Computed values

When iridium on the iron site (Ir_Fe) in quadruple perovskite Cu₃Fe₄O₁₂Y (Im3̄, #204) (1 in 8) is calculated with GGA-PBEsol, the density of states within about 0.4 eV of the Fermi level is 0.638 states/eV per atom, the spin polarisation near the Fermi level is -29.52 %, the net spin moment of the cell is 10.24 μB and the largest spin moment on one atom is 1.326 μB. We ran optB86b-vdW on a neutral Ce vacancy (17-fold site) in Ce5Fe2B6 (R-3m) (52-atom cell) (remark: doubtful: this method may have relaxed the cell to another structure than the given one) and found that its density of states within about 0.4 eV of the Fermi level is 1.227 states/eV per atom. We ran GGA-PBEsol on UTl3 (Pm-3m) and found that its density of states within about 0.4 eV of the Fermi level is 1.647 states/eV per atom and its largest spin moment on one atom is 2.572 μB. Experimentally, it has an ordered moment of 1.6 μB (AuCu3 type, for U, 4.2 K, neutron diffraction). When MnPZr (Pnma, #62) is calculated with LDA, the density of states within about 0.4 eV of the Fermi level is 0.679 states/eV per atom, the spin polarisation near the Fermi level is -20.55 % and the largest spin moment on one atom is 1.674 μB. When the neutral hydrogen interstitial (Hᵢ) in Hf₃NbV₈ (Cm, #8) (36-atom cell) is calculated with r²SCAN+rVV10+SOC (remark: doubtful: the cells may differ in a second way, such as a distortion that only some of them made, so their differences needn't come from the stated change), the density of states within about 0.4 eV of the Fermi level is 1.481 states/eV per atom. We ran optB88-vdW on B₂GeRh₅Sc₂ (P4/mbm, #127) and found that its density of states within about 0.4 eV of the Fermi level is 0.273 states/eV per atom. We ran r²SCAN-L on neutral antisite tellurium on the selenium sublattice (Te_Se) (next to 6 Sb) in SbScSeTe₂ (C2/m, #12) (30-atom cell) and found that its density of states within about 0.4 eV of the Fermi level is 0.208 states/eV per atom. We ran TPSS on lead on the tin site (Pb_Sn) in Ag₄LaSn (F4̄3m, #216) (25% Pb) and found that its density of states within about 0.4 eV of the Fermi level is 0.474 states/eV per atom. When Bi₄SY₅ (I4/m, #87) is calculated with HSE, the density of states within about 0.4 eV of the Fermi level is 0.221 states/eV per atom. When zirconium on the niobium site (Zr_Nb) (site 3 of 3) in C₆Nb₃V₂W (Pm, #6) (1 in 6) is calculated with r²SCAN+SOC, the density of states within about 0.4 eV of the Fermi level is 0.407 states/eV per atom. When copper on the palladium site (Cu_Pd) in AgPdZn₂ (Fm3̄m, #225) (1 in 8) is calculated with r²SCAN, the density of states within about 0.4 eV of the Fermi level is 0.279 states/eV per atom. When MoTe₄Ti (P3̄m1, #164) is calculated with HSE, the density of states within about 0.4 eV of the Fermi level is 0.128 states/eV per atom. We ran HSE on Er on the Ir site in rutile iridium dioxide (1 in 8) and found that its density of states within about 0.4 eV of the Fermi level is 0.147 states/eV per atom, its spin polarisation near the Fermi level is -52.18 %, its net spin moment of the cell is 8.998 μB and its largest spin moment on one atom is 2.958 μB. When BiTe₃Y₄ (I4/mmm, #139) is calculated with TM, the density of states within about 0.4 eV of the Fermi level is 0.528 states/eV per atom. When Ir₂PdW (P6̄m2, #187) (under +0.75% of biaxial strain in the (0001) plane) is calculated with r²SCAN, the density of states within about 0.4 eV of the Fermi level is 0.695 states/eV per atom. We ran r²SCAN on chromium on the vanadium site (Cr_V) (8-fold site) in MgO₁₀V₄ (Amm2, #38) (25% Cr) (remark: doubtful: the average over energy may be far from the value at the Fermi level itself, and can even change the other way) and found that its density of states within about 0.4 eV of the Fermi level is 0.160 states/eV per atom. When HfIn₃Pd₄ (I4/mmm, #139) is calculated with vdW-DF-cx (remark: doubtful: the k-mesh, or the interpolation on it, may be too coarse), the density of states within about 0.4 eV of the Fermi level is 0.337 states/eV per atom. We ran HSE on arsenic on the silicon site (As_Si) (8-fold site) in BaPd₆Si₄ (P6̄m2, #187) (1 in 12) and found that its density of states within about 0.4 eV of the Fermi level is 0.339 states/eV per atom. When In substituting for Si in Zr3GeSi (C2/m) (1 in 6) is calculated with HSE, the density of states within about 0.4 eV of the Fermi level is 0.602 states/eV per atom. When C₂Co₂CrFe₃Y₂ (Fmmm, #69) is calculated with r²SCAN (remark: doubtful: the cell isn't fully relaxed), the density of states within about 0.4 eV of the Fermi level is 0.785 states/eV per atom, the spin polarisation near the Fermi level is -51.03 %, the largest spin moment on one atom is 2.413 μB and the energy of mixing from YFe2CoC and YCr2CoC in the P4/mmm structure is 9.499 meV/atom. When a neutral Rh-on-Ir antisite in Ti2IrRh9 (P4/mmm) (48-atom cell) is calculated with optB88-vdW, the density of states within about 0.4 eV of the Fermi level is 0.940 states/eV per atom. When C₃Hf₂Nb (P3̄m1, #164) is calculated with r²SCAN, the density of states within about 0.4 eV of the Fermi level is 0.234 states/eV per atom. We ran GGA-PBEsol on CuF₃ (copper(III) fluoride) (Im3̄, #204) and found that its density of states within about 0.4 eV of the Fermi level is 0.441 states/eV per atom. We ran r²SCAN+rVV10 on Ni substituting for Si (4-fold site) in ScPt2Si2 (P4/nmm) (1 in 16) and found that its density of states within about 0.4 eV of the Fermi level is 0.481 states/eV per atom.